First-principles data

TeAsBr in P3m1 was studied in r2SCAN meta-GGA (remark: doubtful: it includes the strain energy of another functional's geometry), where its enthalpy of formation equals -0.31 eV/atom.